Calculated properties

Ba2ScInSe5 [Cmc21]
functional: r2SCAN+rVV10
stiffness matrix element C$_{44}$: 21.2 GPa
stiffness matrix element C$_{55}$: 33.0 GPa
stiffness matrix element C$_{66}$: 26.3 GPa

Tl$_4$PuSe$_4$ [#12]
functional: r2SCAN+rVV10
N$_V$ (300 K): 1.4e+19 cm^-3
valence-band separation E$_{v1}$ − E$_{v2}$ within the VBM spin channel: 0.16 eV
energy separation between the spin-up and spin-down valence-band maxima: 0.15 eV

Sr$_3$Rh$_2$Zn$_9$ [#71]
functional: r2SCAN
reflectivity for light of wavelength 450 nm: 53 %
reflectivity for light of wavelength 550 nm: 64 %
reflectivity for light of wavelength 633 nm: 66 %
reflectivity for light of wavelength 650 nm: 66 %

MnAu$_2$ [#139]
functional: r2SCAN
ρλ figure of merit along the worst transport axis: 11.7 ×10⁻¹⁶ Ω m²
degree of transport spin polarisation: 47 %

Tm$_3$Cu$_4$Si$_4$ [#71]
functional: r2SCAN
ρλ figure of merit along the worst transport axis: 47.4 ×10⁻¹⁶ Ω m²

Li8NbO6 [P-1]
functional: r2SCAN
stiffness matrix element C$_{44}$: 90.4 GPa
stiffness matrix element C$_{55}$: 65.6 GPa
stiffness matrix element C$_{66}$: 65.3 GPa
stiffness matrix element C$_{14}$: -5.5 GPa
stiffness matrix element C$_{15}$: 14.3 GPa
stiffness matrix element C$_{16}$: 0.2 GPa

V4Ru5Pd [P4/mmm]
functional: r2SCAN
Bader partial charge averaged over V sites: 1.15 e
Bader partial charge averaged over Ru sites: -0.86 e
Bader partial charge averaged over Pd sites: -0.33 e

CsCuRhCl6 [C2]
functional: r2SCAN+rVV10 shifted to the HSE06 gap
RI at 589 nm (16° from the c axis): 1.85
refractive index at 589 nm in a direction 18° from the a axis: 2.01
refractive index n along [010] at λ = 589 nm: 2.02

niobium oxynitride [#12]
functional: r2SCAN
B/G ratio: 3.05
longitudinal sound velocity: 7.69 km/s
transverse acoustic velocity: 3.68 km/s
mean sound velocity v$_m$: 4.13 km/s
Debye temperature T$_D$: 517 K
minimum lattice thermal conductivity: 1.5 W/m·K

lithium trifluoroberyllate [#15]
functional: r2SCAN
minimum beryllium–fluorine bond distance d$_{min}$: 1.51 Å
minimum lithium–fluorine bond distance d$_{min}$: 1.91 Å

KInP$_2$S$_7$ [#5]
functional: r2SCAN+rVV10
hole effective mass along b: 0.93 m_0
hole effective mass at 14° from the a* axis: 1.9 m_0
m$_h$* (14° from c): 6.7 m_0

RbGeVBr6 [P312]
functional: r2SCAN+U+rVV10
average electron effective mass: 4.90 m_0

Sc$_3$Zr$_2$Al$_3$ [#71]
functional: r2SCAN
plasma frequency: 3.09 eV
root-mean-square Fermi velocity: 3.12 ×10⁵ m/s
product of electrical resistivity ρ and carrier mean free path λ: 17.2 ×10⁻¹⁶ Ω m²
minimum plasma frequency: 2.82 eV
largest principal value of ω$_p$: 3.41 eV
resistivity–mean free path product along the best axis: 15.2 ×10⁻¹⁶ Ω m²

Y$_2$Pt$_4$Zn$_3$Ga [#115]
functional: r2SCAN
Y-4d N(E$_F$) per eV per Y atom: 0.74
Pt-5d N(E$_F$) per eV per Pt atom: 0.22
Zn-3d N(E$_F$) per eV per Zn atom: 0.015
Ga-4s N(E$_F$) per eV per Ga atom: 0.088
Ga-4p N(E$_F$) per eV per Ga atom: 0.59

BaNi$_2$Bi$_2$ [#139]
functional: r2SCAN
ρλ figure of merit along the worst transport axis: 25.7 ×10⁻¹⁶ Ω m²

hexagonal yttrium phosphate
functional: r2SCAN
yttrium 4d occupation number per atom: 1.1
occupied Y 4d band centre relative to the VBM: -3.18 eV
phosphorus 3p occupation number per atom: 1.0
occupied P 3p band centre relative to the VBM: -4.86 eV
oxygen 2p occupation number per atom: 5.0
occupied O 2p band centre relative to the VBM: -2.56 eV

La$_2$ScSi$_2$ [#127]
functional: r2SCAN
ρλ figure of merit along the worst transport axis: 35.4 ×10⁻¹⁶ Ω m²
degree of transport spin polarisation: 6 %

CrMn$_2$AsN [#121]
functional: r2SCAN
D(E$_F$): 0.32 per eV per atom

Ti$_2$ZnIn [#139]
functional: r2SCAN
closest Ti–Ti contact distance: 2.85 Å
minimum zinc–indium bond distance d$_{min}$: 2.85 Å

Rb$_3$AlAs$_2$ [#72]
functional: r2SCAN+rVV10 shifted to the HSE06 gap
theoretical energy difference ΔE (absorption onset minus band gap): 0.50 eV
direct absorption onset at α = 10 μm⁻¹: 2.19 eV
direct absorption coefficient at 589 nm: 9.2 per μm
η$_{max}$ of an ideal 0.5 μm thick solar cell (direct transitions only): 18.9 %

ScZr$_6$Rh$_2$ [#12]
functional: r2SCAN
formation energy: -0.38 eV/atom

Sr3B2N4 [Immm]
functional: r2SCAN
Bader partial charge averaged over Sr sites: 1.55 e
Bader partial charge averaged over B sites: 2.04 e
Bader partial charge averaged over N sites: -2.18 e

Hf$_5$Cu$_3$ [#123]
functional: r2SCAN
net magnetization: 0.033 T
Fermi-level spin polarization: -4 %

C$_{14}$H$_{18}$F$_6$N$_2$O$_2$ [#2]
functional: r2SCAN+rVV10
E above hull: 253 meV atom⁻¹
atomisation energy per atom: 4.60 eV/atom
ρ$_{calc}$: 1.68 g/cm^3